Within r2SCAN meta-GGA, magnesium-doped ZrO2 in the polar Pca2_1 phase, Mg on 9.38% of cation sites with compensating V_O on 4.69% of O sites (stress-free, one quasi-random Zr29Mg3O61 cell) (remark: not checked against measurements; a more distorted form of the stress-free polar phase is lower) is found to have a bulk modulus (Voigt–Reuss–Hill average) of 181 GPa and a VRH shear modulus of 83 GPa.
Within HSE06 hybrid DFT, barium-doped ZrO2 in the polar Pca2_1 phase, Ba on 3.12% of cation sites with compensating V_O on 1.56% of O sites (stress-free, one quasi-random Zr31BaO63 cell) (remark: not checked against measurements) is found to have a bulk modulus (Voigt–Reuss–Hill average) of 192 GPa and a VRH shear modulus of 100 GPa.
Within r2SCAN+rVV10, polar orthorhombic (Pca21) HfO2 with Fe on 12.5% of the cation sites and compensating vacancies on 3.12% of the O sites (stress-free, one quasi-random Hf28Fe4O62 cell) (remark: not checked against measurements) is found to have a bulk modulus (Voigt–Reuss–Hill average) of 190 GPa and a VRH shear modulus of 92 GPa.
Within r2SCAN meta-GGA, polar orthorhombic ZrO2 whose cation sites are 6.25% Y and 6.25% Gd, with 3.12% of the O sites vacant to compensate (stress-free, one quasi-random Zr28Y2Gd2O62 cell) (remark: not checked against measurements; a more distorted form of the stress-free polar phase is lower) is found to have a bulk modulus (Voigt–Reuss–Hill average) of 200 GPa and a VRH shear modulus of 88 GPa.